Calculated properties

formula; space group; case; method; remark; result
a single W adatom on Si(100)-(2×1), with one H on each dimer atom; -; including any reaction with the surface; HSE06+D3(BJ)//r²SCAN+rVV10; "the same calculation in r2SCAN+rVV10 missed its lab check; an atom lies within the surface; it reacts with the surface, and a lower structure may well be missing"; binding energy against the free atom (positive if bound) 4.90 eV
gas-phase protolysis Ni(dmap)2 + CH3OH → Ni(CH3O)(dmap) + Hdmap; -; Hdmap: 1-dimethylamino-2-propanol, dmap: 1-dimethylamino-2-propoxide; PW6B95-D3(BJ)//ωB97X-D3(BJ) (ωB97X-V for some structures); "the same calculation in ωB97M-V missed its lab check on activation energies; the saddle lies below the separated products; spin-contaminated"; activation enthalpy at 298 K (from separated reactants, singlet path) 13.8 kJ/mol
gaseous Y(OAc)3⁻; -; doublet, anion of: tris(acetato)yttrium; ωB97X-D3(BJ); the ion is at best metastable; "shortest Y-O distance (center to ligand) 2.335 Å; longest Y-O distance (center to ligand) 2.376 Å; smallest O-Y-O angle 56 degrees; largest O-Y-O angle 162 degrees"
the aqueous oxidation of the Si-H bond of Si(OSiH3)(SiH3)2-H (a cluster model of silicon's native oxide) by H2O2 with HCl; -; 3 further explicit waters, etchant at 1 mol/L, its parts already together, multistep oxidation; ωB97M-V/SMD//B3LYP-D4; this method missed its lab check; "Gibbs energy barrier at 25 °C (largest rise from the reactants or any minimum reached first) 118.5 kJ/mol; log10 of the Eyring rate per bond in s⁻¹ (25 °C, 1 mol/L of preassociated etchant) -8.0"
missing O atom with N added, near the boundary of amorphous Al2O3 on amorphous InGaZn4O7; -; in the amorphous InGaZn4O7, 1.0 Å away from interface 1; HISS; "one site in one model; a lower structure may be missing; a nearby site is lower; a lower state of another sort isn't counted; includes a wider rearrangement of the stack; an unsure charge correction; not checked against measurements"; binding energy (positive if bound) relative to a free N atom (Fermi level at the VBM of amorphous InGaZn4O7) 6.28 eV
InP; F-43m; recoiling P atom, bonded to 4 In, 144-atom cell at 0 K, kicked about 3° off [110], 33° from pointing at a bonded neighbour, on a line that passes 0.2 Å from the P atom 4.2 Å ahead; r²SCAN molecular dynamics; -; "farthest excursion of the struck atom (after a recoil of 6.91 eV) 2.21 Å; farthest excursion of the struck atom (after a recoil of 8.29 eV) 2.46 Å; farthest excursion of the struck atom (after a recoil of 9.95 eV) 2.71 Å; farthest excursion of the struck atom (after a recoil of 11.9 eV) 3.26 Å; farthest excursion of the struck atom (after a recoil of 14.3 eV) 4.50 Å; farthest excursion of the struck atom (after a recoil of 17.2 eV) 6.88 Å"
amorphous In-Zn mixed oxide with a molar In-to-Zn ratio of 1:1; -; "Zn atom (bonded to 4 O; 3.23 Å from the defect) at an O vacancy with one H 2.2 Å away (charge -1; as H on metal; the missing O was bonded to 2 In and 1 Zn; the metals nearest to the vacant site are In at 1.6 Å, In at 1.8 Å, Zn at 2.3 Å, In at 3.2 Å and In at 3.3 Å)"; LAK on r²SCAN geometries; "such values missed their lab check; a learned potential made the glass; the structure isn't a minimum in HSE06; it may ionize in a larger cell; metals trap two of the electrons, and in HSE06 such forms are almost never as stable as charge +1"; quadrupole coupling C_Q of ⁶⁷Zn 30.0 MHz
dissociation of SiH3CH3* into SiH2CH3* and H* on Si-terminated hexagonal MoSi2(10-11); -; -; RPBE//rev-vdW-DF2; -; energy of the transition state relative to the gas-phase reactant 0.84 eV
an extra Ni atom in amorphous SiOₓ with x = 1.75; -; charge +3, Fermi level at mid-gap, mean over cells' lowest sites; r²SCAN+rVV10 on r²SCAN geometries; "not checked against measurements; the glass is a bond-switching model; charge or spin leaves the guest in some cells; an electronic state is unsure"; "solution energy (against bulk Ni) 8.70 eV; solution energy (against a free Ni atom) 3.85 eV"
CH3CH(CH3)NH2 on the (101) face of Al/Cu-terminated θ-CuAl2; -; -; rev-vdW-DF2; this method missed its lab check; "adsorption energy (negative if bound) -1.18 eV; formation energy (against CH4(g), NH3(g) and H2(g)) 0.90 eV"
perovskite SrTiO3 with 1 Pb for Sr in 8 formula units; -; stress-free, space group R3, pseudocubic axes a ≤ b ≤ c; GGA-PBEsol; the same calculation in PBEsol on the r2SCAN+rVV10 structure missed its lab check; "optical permittivity along a 6.26; optical permittivity along b 6.26; optical permittivity along c 6.26"
fluorinated monoclinic HfO2(001), with 7.6 bridging F per nm²; -; C atom (bonded to 2 C and N) of intact adsorbed aniline, coverage 0.95 per nm²; PBEsol ΔSCF on r²SCAN+rVV10 geometries; "its lab check passed, but had no case like this; one of several forms of this termination; the surface is metastable, as it has a lower form"; core-level C 1s binding energy (from the vacuum level of the adsorbate-free surface, calibrated to one measured line) 291.39 eV
aqueous In-N scission with HF as the etching species (In(NH2)2(NH3)-NHIn(NH2)2(NH3) cluster for InN); -; 1 M etchant, 3 more waters treated explicitly, bond from the metal to the incoming group forms first; PBE0-D3(BJ)/SMD//B3LYP-D4; "this method missed its lab check; the change with temperature is unreliable; the metal has fewer neighbors than in many solids, so may react far more easily than its film; the metal may hold too few waters; ωB97M-V's barriers on metals are below measured ones; forms with a further bridge, which can be much lower, were left out"; log10 of the Eyring rate per bond in s⁻¹ (80 °C, 1 mol/L of etchant) 5.2
reaction Al(Me-amd)Cl2* → AlCl2* + Me-amd* on Al/Cu-terminated η2-CuAl(001) (axes b < c < a); -; Me-amd: N,N'-dimethylacetamidinate; rev-vdW-DF2; this method puts whole depositions too far uphill; reaction energy (each species adsorbed separately) -0.06 eV
gas-phase dissociative electron attachment e⁻ + CoCp(py) → Co(py)⁻ + Cp; -; py: pyridine; r²SCAN-D4//ωB97X-D3(BJ); "not checked against measurements; the double hybrid and the other functionals disagree; a ground state's spin is unsure"; thermochemical threshold energy at 0 K 2.91 eV
formation of Ir(CO)3* and CH2CHCH2* from Ir(CH2CHCH2)(CO)3* on iridium (111) precovered with CO at an areal density of 5.6 × 10¹⁴ cm⁻²; -; lateral cell area: 1.61 nm²; rev-vdW-DF2; "this method missed its lab check on clean surfaces' barriers; the barrier may be far too high, as the path may not begin at the reactant's lowest pose"; "energy of the transition state relative to the gas-phase reactant -2.08 eV; energy of the transition state less that on the clean surface, both relative to the gas 1.27 eV"